Calculated properties

1. Pb<sub>7</sub>S<sub>5</sub>Se<sub>2</sub> (space group C2/m), biaxially strained by +1.5% in the (001) plane: DFT (LDA) computed direct band gap 0.288 eV